Simulation summary

With CAM-B3LYP+SOC, we obtain for LaSc5O9 in Cm a calculated E_g^dir of 8.200 eV. Calculations on KGeBi in R3m (on the lattice of KGeSb) with r2SCAN50 yield a calculated E_g^dir of 2.292 eV. Calculations on cubic VTl₃Se₄ in #217 with DD-r2SCANH yield a calculated E_g^dir of 2.617 eV. Calculations on SnPb2SSe2 in P-3m1 with HSE06 yield a calculated E_g^dir of 0.440 eV. Calculations on Cd6HfO8 in Fm-3m (on the lattice of Ca6HfO8) with r2SCAN+D3(BJ) yield a calculated E_g^dir of 0.650 eV. With HSE06, we obtain for rhombohedral Mg₇S₂Se₃Te₂ in #160 a calculated E_g^dir of 2.250 eV and a harmonic average of the effective mass of holes over crystal directions of 0.497 m_e. With RS-DDH, we obtain for tetragonal BeS in #136 a calculated E_g^dir of 5.318 eV. With GW (G0W0@r2SCAN), we obtain for rhombohedral Ga₄C₃ in #166 (under biaxial strain of -0.8% in the (0001) plane) a calculated E_g^dir of 2.118 eV. Calculations on tetragonal GaAlCu₂S₄ in #82 with HSE06 yield a calculated E_g^dir of 2.606 eV. Calculations on trigonal Al₂InP₂As in #156 with LDA yield a calculated E_g^dir of 1.646 eV. With vdW-DF3-opt2, we obtain for tetragonal NaF in #139 a calculated E_g^dir of 4.972 eV. Experimentally, NaF (NaCl structure, Fm-3m) has a band gap of 11.6 eV. Calculations on orthorhombic Ba₄Se₃Te in #47 with TASK yield a calculated E_g^dir of 3.230 eV.